Calculated properties

formula & symmetry & system & functional & average nearest-neighbour interatomic distance [angstrom] & film thickness (nucleus to nucleus) [angstrom] & shortest nearest-neighbor distance [angstrom] \\
\hline
SrIn2P2 & P63/mmc & (11-20) surface, 6.2 Å film & DFT-PBE & 2.629 & 4.307 & 2.476 \\
PdAuSn8 & C222 & (010) surface, 11.6 Å film & DFT-PBEsol & 2.767 & 8.576 & 2.725 \\